According to r2SCAN meta-GGA, a tetragonal TaSiSb(001) slab (P4/nmm) (remark: on (001), next to Sb and Ta) has an energy barrier for dissociating gaseous H$_2$ on the surface (r²SCAN) of 1.07 eV, a DFT-r2SCAN transition-state energy for bond cleavage in H$_2$ of 1.07 eV and a r2SCAN final-state (FS) energy of H$_2$ split into neighbouring adsorbates of 0.64 eV.
According to r2SCAN meta-GGA, a rhombohedral YCaO$_2$(0001) slab (R$\bar{3}$m) (remark: on (0001), nearest to Ca) has an energy barrier for dissociating gaseous H$_2$ on the surface (r²SCAN) of 0.2 eV and a DFT-r2SCAN transition-state energy for bond cleavage in H$_2$ of 0.20 eV.
At the r2SCAN meta-GGA level, an orthorhombic Sn$_2$MnVSb$_2$(010) slab (F222) (remark: on the Sn side of (010), nearest to V) shows an energy barrier for dissociating gaseous H$_2$ on the surface (r²SCAN) of 0.23 eV.
At the r2SCAN meta-GGA level, the (0001) surface of SrLa2Y5NiBi6S2 (P63mc) (remark: on the first side of (0001), nearest to Sr) shows an energy barrier for dissociating gaseous H$_2$ on the surface (r²SCAN) of 0.08 eV.
According to r2SCAN meta-GGA, a cubic SnGaRuLi(111) slab (F$\bar{4}$3m) (remark: on the second side of (111), nearest to Ru) has an energy barrier for dissociating gaseous H$_2$ on the surface (r²SCAN) of 0.35 eV.
At the r2SCAN meta-GGA level, the (110) surface of CsCl-type IrGa (Pm-3m) (remark: on (110), nearest to Ir) shows an energy barrier for dissociating gaseous H$_2$ on the surface (r²SCAN) of 0.18 eV, a DFT-r2SCAN transition-state energy for bond cleavage in H$_2$ of 0.18 eV and a r2SCAN final-state (FS) energy of H$_2$ split into neighbouring adsorbates of -0.78 eV.
According to r2SCAN meta-GGA, the (101) surface of Li2Rh2ZnAl2Si (P-4m2) (remark: on the ZnAl side of (101), next to Al and Rh) has an energy barrier for dissociating gaseous H$_2$ on the surface (r²SCAN) of 0.38 eV, a DFT-r2SCAN transition-state energy for bond cleavage in H$_2$ of 0.38 eV and a r2SCAN final-state (FS) energy of H$_2$ split into neighbouring adsorbates of -0.37 eV.
At the r2SCAN meta-GGA level, an orthorhombic lanthanum indate(121) slab (Pnma) (remark: on (121), next to La and O) shows an energy barrier for dissociating gaseous H$_2$ on the surface (r²SCAN) of 0.22 eV, a dissociation barrier of adsorbed H$_2$ (r2SCAN) of 0.35 eV and a DFT-r2SCAN transition-state energy for bond cleavage in H$_2$ of 0.22 eV.